Tl₂Li₃Br₅ (space group C2/m) was studied in r²SCAN+rVV10, where its shortest Li–Br distance equals 2.48 Å and its shortest Tl–Br distance equals 3.30 Å.
Ba4CaH10 (space group R-3m) was studied in r2SCAN, where its shortest Ca–H distance equals 2.30 Å and its shortest Ba–H distance equals 2.67 Å.
Within r²SCAN+rVV10, RhAuBi6 (space group R-3) is found to have a shortest Rh–Bi distance of 2.71 Å and a shortest Au–Bi distance of 2.90 Å.
Within r²SCAN+rVV10, C₄H₁₆Cd₂O₁₅S (space group C2/c) is found to have a shortest H–O distance of 0.98 Å, a shortest H–C distance of 1.09 Å, a shortest C–O distance of 1.26 Å, a shortest O–S distance of 1.48 Å and a shortest Cd–O distance of 2.26 Å.
Zr₂Sc₃Y (space group Cmcm) was studied in r2SCAN, where its shortest Sc–Zr distance equals 3.16 Å, its nearest-neighbour spacing d(Sc–Sc) equals 3.19 Å and its nearest-neighbour spacing d(Y–Y) equals 3.33 Å.
Within r²SCAN+rVV10, Cu₄La₄Cs₂S₉ (space group C2/m) is found to have a shortest Cu–S distance of 2.28 Å, a shortest La–S distance of 2.83 Å and a shortest Cs–S distance of 3.40 Å.
Within r²SCAN+rVV10, C14H12CoN4O2 (space group C2/c) is found to have a shortest C–H distance of 1.08 Å, a shortest C–N distance of 1.19 Å, a shortest C–O distance of 1.20 Å, a nearest-neighbour spacing d(C–C) of 1.38 Å and a shortest Co–N distance of 1.91 Å.
Within r2SCAN, Al3O3(PO4) (space group R3m) is found to have a shortest P–O distance of 1.51 Å and a shortest Al–O distance of 1.78 Å.
Within r2SCAN, GdNiGa4 (space group Cmcm) is found to have a shortest Ni–Ga distance of 2.31 Å, a nearest-neighbour spacing d(Ga–Ga) of 2.58 Å and a shortest Gd–Ga distance of 2.90 Å.
C8H8Cl2CoN4S2 (space group C2/c) was studied in r²SCAN+rVV10, where its shortest N–H distance equals 1.04 Å, its shortest C–H distance equals 1.08 Å, its shortest C–N distance equals 1.33 Å, its shortest C–S distance equals 1.67 Å, its shortest Co–N distance equals 2.00 Å and its shortest H–Cl distance equals 2.08 Å.
antimonselite (Sb₂Se₃) was studied in r²SCAN+rVV10, where its shortest Sb–Se distance equals 2.59 Å.
InZn₃Ag₄Sr₂ (space group P4̄m2) was studied in r2SCAN, where its shortest Ag–Zn distance equals 2.60 Å, its shortest Ag–In distance equals 2.78 Å and its shortest Sr–Ag distance equals 3.40 Å.
Within r2SCAN, ZnCuNiZr (space group F4̄3m) is found to have a shortest Ni–Zn distance of 2.65 Å, a shortest Zr–Cu distance of 2.65 Å and a shortest Zr–Ni distance of 2.65 Å.
C₈H₁₈O₄S₄ (space group C2/c) was studied in r²SCAN+rVV10, where its shortest C–H distance equals 1.09 Å, its shortest O–S distance equals 1.44 Å, its nearest-neighbour spacing d(C–C) equals 1.52 Å and its nearest-neighbour spacing d(S–S) equals 2.00 Å.
Within r2SCAN, BaPtZnGa (space group R3m) is found to have a shortest Pt–Ga distance of 2.55 Å, a shortest Pt–Zn distance of 2.66 Å and a shortest Ba–Pt distance of 3.28 Å.
Within r2SCAN, In₃Mg₃Ba (space group Pmmn) is found to have a shortest Mg–In distance of 2.94 Å and a shortest Ba–In distance of 3.68 Å.